Within ωB97X-D3(BJ), the gas-phase reaction CH3C(O)OH + SiF(OSiH3)3 → HF + Si(OSiH3)3(OC(O)(CH3)) (second reactant: a molecular model of a fluoride; surface modeled: silica) is found to have a reaction entropy at 298 K and 1 bar of -40.0 J/(mol K) and a zero-point contribution to the reaction enthalpy of -6.3 kJ/mol. Within PBE0-D3(BJ)/SMD//B3LYP-D4, the aqueous oxidation of the Si-Si bond of SiH(SiH3)2-SiH3 (a cluster model of silicon) by H2O2 with H3O⁺ (3 further explicit waters, etchant at 1 mol/L, its parts already together, one-step oxidation) (remark: this method missed its lab check) is found to have a Gibbs energy of the reactant complex relative to the separated reactants (25 °C) of 18.9 kJ/mol, a Gibbs energy of the transition state relative to the separated reactants (2 Si-O bonds form, Si-Si breaks, O-O breaks and 2 H transfers, 25 °C) of 125.0 kJ/mol and a Gibbs energy of the product complex relative to the separated reactants (25 °C) of -447.1 kJ/mol. Within RPBE, an ordered alloy formed by replacing 1 out of every 16 Si atoms with Te in silicon (Fd-3m) (charge-neutral Si₁₅Te cell with F-43m symmetry, sheared on the (111) plane in the [11-2] direction, remaining stresses relaxed to zero) (remark: not checked against measurements; another distortion may set in much earlier; the functionals may not fail in the same way; earlier instabilities weren't tested) is found to have an ideal shear strength (first peak of the true stress) of 6.10 GPa, an engineering shear strain at the peak stress of 38.5 % and a change in the ideal shear strength from the pure host's of -21.8 %. Within ωB97M-V/SMD//B3LYP-D4 with no outer waters, [PbCl₂(H₂O)](aq) (singlet, trigonal-pyramidal structure) is found to have an intrinsic atomic orbital charge on Pb of 1.13 e, a mean intrinsic atomic orbital charge per Cl ligand of -0.63 e, an intrinsic atomic orbital charge on the water ligand of 0.13 e and an intrinsic atomic orbital charge on the most positive H of 0.430 e. the aqueous cleavage of the Si-Br bond of Si(SiH3)3-Br (a cluster model of silicon after a halogen's etch) by water (helped by F⁻) (3 extra explicit H2O, [etchant] = 1 M, associative pathway) was studied in r2SCAN-D4/SMD//B3LYP-D4 (remark: this method missed its lab check; rough, as its top isn't a saddle), where its Gibbs energy barrier at 25 °C (largest rise from the reactants or any minimum reached first) equals 31.2 kJ/mol and its log10 of the Eyring rate per bond in s⁻¹ (25 °C, 1 mol/L of etchant) equals 7.3. an adsorbed layer of PF₃ on Si-terminated CoSi₂(111) (lateral cell area: 1.12 nm²) was studied in optB88-vdW//rev-vdW-DF2 (remark: not checked against measurements), where its mean adsorption energy per adsorbate (negative if bound) (0.9 per nm²) equals -1.17 eV, its mean adsorption energy per adsorbate (negative if bound) (1.8 per nm²) equals -1.14 eV, its mean adsorption energy per adsorbate (negative if bound) (2.7 per nm²) equals -1.10 eV, its mean adsorption energy per adsorbate (negative if bound) (3.6 per nm²) equals -0.91 eV and its mean adsorption energy per adsorbate (negative if bound) (4.5 per nm²) equals -0.75 eV. Within r2SCAN+rVV10, the reaction [C2H3O2]* + Ru(acac)3 → acac* + [C2H3O2]Ru(acac)2 (Ru(acac)3 = tris(acetylacetonato)ruthenium) at a full inhibitor layer of acetic acid (bound by AcOH + OH* → C2H3O2* + H2O; 0.7 per nm²) on methylated amorphous SiO2 (a model of SiOCH), with 2.8 Si-CH3 and 1.4 OH per nm² (1.45 nm² cell) (remark: not checked against measurements; a higher saddle may lie on the way; an unconfirmed saddle; one patch of a glass that a learned potential made; the slab may have a lower form) is found to have a transition-state energy (relative to the separated reactants) of 1.36 eV. N on O's site next to a vacancy of O in wurtzite ZnO (P63mc) (charge -1, Cs symmetry, local vibrational mode: the 3rd highest of 3, mainly a stretch of Zn-N) was studied in PBEsol at r2SCAN's lattice (remark: its lab check passed, but had no case like this; may lie within the host's longitudinal optical band), where its harmonic wavenumber equals 591 cm-1. Within LAK on r2SCAN geometries, a Ga atom (neighbours O at 1.86, 1.87 and 1.88 Å; H at 1.57 Å; nearest metal Zn at 3.14 Å; 1.57 Å from the defect) at interstitial H (charge -1; as H on metal; nearest metals Ga at 1.6 Å, Ga at 2.4 Å, Zn at 2.5 Å, Zn at 3.0 Å and In at 3.5 Å) in In-Ga-Zn oxide (amorphous, 2:2:1 metal atomic ratio) (remark: such values missed their lab check; a learned potential made the glass; usually not the lowest form at this charge; includes a lasting rearrangement of the glass) is found to have a quadrupole coupling C_Q of ⁷¹Ga of -17.0 MHz and a field-gradient asymmetry η of 0.70. Within PBEsol, the band of the Hf-O stretch of OH bonded to Hf (mixed with the motion of the slab's own bonds; one mode per cell) at the reacting site before the step O-H* + HfBr4 → O-HfBr3* + HBr on hydroxylated (-111) surface of monoclinic HfO₂ with 2.3 terminal OH/nm² and 2.3 bridging OH/nm² (A_cell = 1.3 nm²) is found to have a mean length of the stretching bonds of 2.049 Å. Within a collision-limit estimate on ωB97M(2)//PBE0-D3(BJ), the gas-phase reaction ZnCl2 → ZnCl + Cl (remark: not checked against measurements) is found to have a log10 of an upper bound on the high-pressure rate constant in s⁻¹ (200 °C) of -30.2, a log10 of an upper bound on the high-pressure rate constant in s⁻¹ (300 °C) of -22.0 and a log10 of an upper bound on the high-pressure rate constant in s⁻¹ (400 °C) of -16.2. The reaction O(surface) + 2 HF(g) → 2 F(surface) + H2O(g) on F-substituted fluorinated rutile SnO₂(110) (0.8 O/nm² replaced, 2 F per O, starting from 4.7 terminal and 4.7 bridge-bonded F/nm²) (A = 1.29 nm² per surface cell) was studied in RPBE//r2SCAN+rVV10 (remark: not checked against measurements; a rebuilt layer, which a real surface needn't reach; sensitive to the slab's thickness), where its mean reaction energy (from zero up to this coverage) equals -0.18 eV. A Ni self-interstitial (Niᵢ) in nickel monosilicide (Pnma) (lowest-energy non-dumbbell interstitial found, in an open site) was studied in r2SCAN + dilute-defect thermodynamics (remark: not checked against measurements), where its effective (Arrhenius) formation energy at 300 °C (stoichiometric crystal) equals 1.34 eV, its effective (Arrhenius) formation energy at 300 °C (0.2 at.% excess Ni) equals 0.46 eV and its effective (Arrhenius) formation energy at 300 °C (0.2 at.% excess Si) equals 2.58 eV. The reaction CH3* + H* → CH4(g) (recombinative desorption) at neighbouring atoms of two dimers in one row (Si-CH3 and Ge-H) on otherwise H-covered Si(001)-2×1 (2.36 nm² cell) was studied in RPBE//r2SCAN+rVV10 (remark: r2SCAN+rVV10 missed its lab check on barriers; a state with two lone dangling bonds may have a lower, spin-polarized form), where its activation barrier equals 2.58 eV and its reverse barrier (from the adsorbed products) equals 1.16 eV. PdIn (Pm-3m) ((111) top surface, current along [10-1], single crystal with fully diffuse surfaces) was studied in r2SCAN + a Boltzmann size-effect model (remark: not checked against measurements; its bulk resistivity comes from a calculation that missed its lab check), where its square-wire resistivity at 295 K (5 nm wide) equals 29.7 μΩ cm, its square-wire resistivity at 295 K (10 nm wide) equals 19.6 μΩ cm and its square-wire resistivity at 295 K (20 nm wide) equals 14.7 μΩ cm. Within harmonic transition-state theory on rev-vdW-DF2, the reaction CH3CH(CH3)OH* → CH3C(CH3)OH* + H* on Co(0001) (remark: this method missed its lab check on barriers) is found to have a log10 of the forward rate constant in s⁻¹ (200 °C) of 3.8, a log10 of the forward rate constant in s⁻¹ (300 °C) of 5.3, a log10 of the forward rate constant in s⁻¹ (400 °C) of 6.4, a log10 of the backward rate constant in s⁻¹ (300 °C, per site at unit coverages) of 7.2 and a log10 of the reaction probability per collision from the gas (300 °C) of -5.4.